DFT results

ZrTe [P-6m2], dilute Sr solute | r²SCAN (remark: it replaces Zr; with a chemical potential of -0.74 eV for the replaced atom) | heat of solution from its element: -0.30 eV
filled β-manganese Mo3Co2N, isolated Ge solute atom | r²SCAN (remark: it replaces Co; with a chemical potential of 0.0 eV for the replaced atom) | heat of solution from its element: -0.73 eV
intermetallic WRu7 [P-6m2, hexagonal], isolated Mn solute atom | r²SCAN (remark: it replaces Ru; with a chemical potential of -0.01 eV for the replaced atom) | heat of solution from its element: 0.16 eV
scandium palladium germanide (ScPdGe) [P-62m, hexagonal], isolated Sb solute atom | r²SCAN (remark: it replaces Ge; with a chemical potential of -1.11 eV for the replaced atom) | heat of solution from its element: -1.00 eV
hafnium aluminum nitride (Hf5Al3N) [P6_3/mcm, hexagonal], dilute oxygen substituting for nitrogen (ON) | r²SCAN (remark: with a chemical potential of -3.75 eV for the replaced atom) | heat of solution from its element: -5.57 eV
A15 niobium-germanium [Pm-3n, cubic], isolated Ti solute atom | r²SCAN (remark: it replaces Ge; with a chemical potential of -1.53 eV for the replaced atom) | heat of solution from its element: -0.82 eV
As1 Co1 O3 Sc1 Sr2 [P4/nmm, tetragonal], isolated Ta solute atom | r²SCAN (remark: it replaces Sc; with a chemical potential of -4.69 eV for the replaced atom) | heat of solution from its element: -2.60 eV
intermetallic Fe7Al [I4/mmm, tetragonal], isolated V solute atom | r²SCAN (remark: it replaces Al; with a chemical potential of -0.83 eV for the replaced atom) | heat of solution from its element: -0.62 eV
L12 Mn3Ge, dilute carbon substituting for germanium (CGe) | r²SCAN (remark: with a chemical potential of -0.48 eV for the replaced atom) | heat of solution from its element: 2.76 eV
kagome iron monostannide, isolated Mn solute atom | r²SCAN (remark: it replaces Fe; with a chemical potential of 0.0 eV for the replaced atom) | heat of solution from its element: -0.21 eV
L12 Cu3Ag, isolated Ca solute atom | r²SCAN (remark: it replaces Cu; with a chemical potential of 0.0 eV for the replaced atom) | heat of solution from its element: 0.54 eV
Ca3Rh8B6 [Fmmm], dilute Al solute | r²SCAN (remark: it replaces B; with a chemical potential of -1.11 eV for the replaced atom) | heat of solution from its element: -0.68 eV